Simulation summary

Compound	Symmetry	Case	Theory	Surface energy [J/m²]
Sn₃CoAg₈Te₄S₈	Fmm2	(1 0 0) facet	r²SCAN	0.35
Ni₉ZnO₁₀	P-1	(1 0 -3) facet	r2SCAN+U	1.10
SnIn₂Y	P4/mmm	(2 2 1) facet	r²SCAN	0.68
InPd₂	Pnma	(2 1 0) facet	r²SCAN	1.20
Ti₃Hf₂C₄	C2/m	(1 0 1) facet	r²SCAN	2.08
Ca7CdZn8O16	Cm	(11-2) surface	r²SCAN	1.16
AlIn₂N₃	Cmc2₁	(1 0 0) facet	r2SCAN+rVV10	1.91
Sc₃SbN₂	P6₃/mmc	(0001) facet	r2SCAN+rVV10	1.62